First-principles data

At the r²SCAN level, Sn solute at the Σ9(114)[1-10] STGB in fcc Rh (solute at its minimum-energy site, area per solute 1.23 nm²) shows a shortest Sn-Rh distance from the solute of 2.69 Å, a Bader charge of the Sn solute of 0.85 e and a Voronoi volume of the Sn solute of 15.9 Å³.